Calculations on SbNbO₄ [Cmc2₁] with r2SCAN yield a heat of formation of -2.2 eV atom⁻¹.

Calculations on YLa₃O₄F₄ [I4mm] with PBEsol yield a heat of formation of -3.9 eV atom⁻¹.